Formula, Space group, System, Method, Work function Φ [eV]
LiMgPdSb, F-43m, (100)-oriented surface, r2SCAN+rVV10, 4.00
α-ThSi2, -, (112)-oriented surface, PBE, 3.82